Within B3LYP-D4/C-PCM with no outer waters, the aqueous [In(HS)(H₂O)₅]²⁺ ion (distorted octahedral, singlet; ligand, in any protonation state: sulfide) is found to have a bond length from In to HS of 2.439 Å, a shortest In–O_w bond distance of 2.242 Å and a maximum In–O(water) bond length of 2.268 Å.